DFT-PBEsol run on SrAgNiZn intermetallic (R3m) finished: ΔHf = -0.10 eV per atom
DFT-PBEsol run on CaGe (calcium germanide) (Cmcm) finished: volume = 24.0 Å³/atom
hybrid DFT (HSE06) run on ordered Mg0.5Zn0.5Ti (P4mm) finished: D(E) averaged from about 0.2 eV below to about 0.2 eV above EF = 0.515 states/eV per atom, mean carrier speed at the Fermi energy = 4.214 10⁵ m/s
DFT (r2SCAN) run on BaCaAsBr (R-3m) finished: ΔHf = -1.86 eV per atom
PET-OMAD-S (machine-learned potential) run on ordered W0.375Mo0.625 (Im-3m) finished: volume = 15.5 Å³/atom
PBEsol+U+D3(BJ)+SOC run on MgSe2Te2Zn3 (P3m1), at 2 GPa (remark: without LO-TO splitting) finished: highest phonon wavenumber at q = 0 (without LO–TO splitting) = 335 cm⁻¹
DFT (r2SCAN) run on B1 cesium fluoride finished: cell length a = 6.014 Å, theoretical density = 4.640 g/cc, average nearest-neighbor distance = 3.007 Å, mean F–neighbor distance (6 nearest neighbors) = 3.007 Å [experiment: a = 6.014 Å (NaCl structure, 298 K), density = 4.638 g/cm³]
AK13 run on Sr2Mg3AsP7 (Cm) finished: one-third of the trace of the high-frequency dielectric tensor = 7.861, mean long-wavelength refractive index = 2.804
hybrid DFT (HSE06) run on Zr2Zn2GaAl intermetallic (P-6m2) (remark: without LO-TO splitting) finished: highest phonon wavenumber at q = 0 (without LO–TO splitting) = 344 cm⁻¹
hybrid DFT (HSE06) run on Ti2MoPd intermetallic (P4/mmm) finished: lowest optical phonon frequency at Γ (imaginary shown as negative) = 101.5 cm⁻¹
TM run on alpha-titanium (P6_3/mmc), +1% uniaxial strain along [11-20] finished: D(E) averaged from about 0.2 eV below to about 0.2 eV above EF = 1.041 states/eV per atom, mean carrier speed at the Fermi energy = 2.856 10⁵ m/s, elastic strain energy = 0.521 meV atom⁻¹, uniaxial tensile stress (negative in compression) = 1.458 GPa
SevenNet-l3i5 (machine-learned potential) run on Pt2CoNi intermetallic (C2/m) finished: lowest optical phonon frequency at Γ (imaginary shown as negative) = 91.28 cm⁻¹
rev-vdW-DF2 run on Ti2ZnGe (titanium zinc germanide) (I4/mmm) finished: D(E) averaged from about 0.2 eV below to about 0.2 eV above EF = 0.716 states/eV per atom, mean carrier speed at the Fermi energy = 3.402 10⁵ m/s
DFT-PBEsol run on ScWN3 (R3c) finished: electron effective mass m* = 0.56 m₀
DFT (r2SCAN) run on C4HfSiTi2 (P3m1), +0.8% biaxial strain in the (0001) plane (remark: doubtful) finished: one-third of the trace of the high-frequency dielectric tensor = 14.12, mean long-wavelength refractive index = 3.758
DFT (LDA) run on Al4BiPSb2 (P-4m2) finished: orientationally averaged effective hole mass (harmonic average) = 0.146 m₀, VRH shear modulus G = 30.71 GPa, E_Hill = 78.64 GPa, C11 = 108.4 GPa, C12 = 26.82 GPa
DFT (r2SCAN) run on Ba3LaC4 (barium lanthanum carbide) (I4/mmm) (remark: doubtful: a missing or small moment may come from starting with too little spin, or none) finished: D(E) averaged from about 0.2 eV below to about 0.2 eV above EF = 0.962 states/eV per atom
AM05 run on Al3As2InP2 (R3m), at 2 GPa finished: computed Eg = 1.22 eV
DFT-PBEsol run on SrCa2N2 (P-3m1) finished: static dielectric constant ε0 = 28.3
PET-OMAD-S (machine-learned potential) run on Ba2AuBi intermetallic (Fm-3m) finished: volume = 34.7 Å³/atom
DFT (r2SCAN) run on Mg2CdHgZn2Te6 (P2), +2.4% biaxial strain in the (001) plane finished: elastic strain energy = 8.536 meV atom⁻¹, average in-plane normal stress (+ tensile, − compressive) = 1.897 GPa
PET-OMat-S (machine-learned potential) run on ordered Hg0.5Zn0.5Se (Pmc2_1) finished: volume = 27.0 Å³/atom
MACE-MPA-0 (machine-learned potential) run on BiGaGe (R-3m) finished: bulk elastic modulus = 41 GPa
DFT-PBEsol run on CuGe2Sb3 (Imm2) (remark: metallic, and in good metals electrons carry most of the heat; the lattice part leaves out scattering by electrons, so may be too high) finished: lowest optical phonon frequency at Γ (imaginary shown as negative) = 48.94 cm⁻¹, average κL at room temperature = 13.58 W/(m K), isotopically pure lattice thermal conductivity κ_pure at room temperature, averaged over x, y and z = 13.89 W/(m K)